When InAl3SbAs3 [P3m1] is calculated with HSE (remark: doubtful: it includes the strain energy of another functional's geometry), the formation enthalpy is -0.45 eV atom⁻¹.

When Ca3Cd [Cmcm] is calculated with MACE-MPA-0 (machine-learned potential), the formation enthalpy is -0.19 eV atom⁻¹.

When InAl7As8 [Pmm2] is calculated with SCAN (remark: doubtful: it includes the strain energy of another functional's geometry), the formation enthalpy is -0.56 eV atom⁻¹.

When Ti4NO [I4_1md] is calculated with r²SCAN, the formation enthalpy is -1.72 eV atom⁻¹.

When NaInGeS4 [I-4] is calculated with HSE, the formation enthalpy is -0.74 eV atom⁻¹.

We ran GGA-PBEsol on Hg2Cd4S2Te3Se [Cm] and found that its formation enthalpy is -0.35 eV atom⁻¹.

When IrSi [P21/c] is calculated with PET-OMat-S (machine-learned potential), the formation enthalpy is -0.63 eV atom⁻¹. Measurements on IrSi (Pnma) find a formation enthalpy of -0.694 eV/atom (298 K).

We ran WC on In2Ga2S5Se [C2] (remark: doubtful: it includes the strain energy of another functional's geometry) and found that its formation enthalpy is -0.52 eV atom⁻¹.